Calculated properties

Compound, Symmetry, Case, experimental value, Functional, Result
Li₂CoFe₃O₆, #1, -, -, r²SCAN+U, theoretical density 5.01 g/cm³; decomposition energy (negative if stable) 32 meV per atom
Lu₅Se₄, #166, -, -, DFT-r2SCAN, atomic volume 23.4 A^3/atom
MoPO₄, #63, -, -, DFT-HSE06, theoretical energy band gap 3.44 eV
YMnCo₄, #216, -, -, DFT-r2SCAN, theoretical density 7.53 g/cm³; cohesive energy per atom 4.50 eV atom⁻¹; density of states at the Fermi level 1.107 per eV per atom
iron(IV) fluoride, #14, element: Li, -, DFT-r2SCAN, average Li intercalation voltage 5.86 V; specific capacity Q at full Li insertion 193 mAh/g
Ca2CoRuO6, C2/m, -, -, r²SCAN+U+rVV10, atomic volume 10.7 A^3/atom
Cs₂KTlCl₆, #225, -, -, DFT-HSE06, theoretical energy band gap 3.76 eV
NdTlSb2, Pmmn, no spin, -, r²SCAN+rVV10, formation energy per atom -0.67 eV atom⁻¹
ZnAu₂RhO₄, #10, -, -, DFT-r2SCAN, theoretical energy band gap 0.00 eV
LiOsO₄, #82, -, -, DFT-PBE, maximum on-site magnetic moment 0.31 Bohr magnetons; magnetization 0.08 T; unsigned degree of spin polarisation at E_F 100 %; min(E_non-FM) − E_FM 14 meV per magnetic atom
OsSbAs, P2/m, -, -, DFT-r2SCAN, formation energy per atom -0.12 eV atom⁻¹
NaPbIF₂, #11, -, -, HSE06+D3, theoretical energy band gap 4.22 eV
Ba₂Eu(BO₃)₂, #12, -, -, DFT-r2SCAN, magnetic moment per atom 0.64 Bohr magnetons per atom
tantalum(V) iodide, #2, -, -, DFT-HSE06, theoretical direct band gap 1.77 eV
Co2VO4(AsO4), Amm2, -, -, r²SCAN+U, theoretical density 4.44 g/cm³; decomposition energy (negative if stable) 50 meV per atom
tetragonal indium(II) telluride, -, -, density = 6.29 g/cm³ (tetragonal), r²SCAN+rVV10, theoretical density 6.28 g/cm³; cohesive energy per atom 2.95 eV atom⁻¹; density of states at the Fermi level 0.024 per eV per atom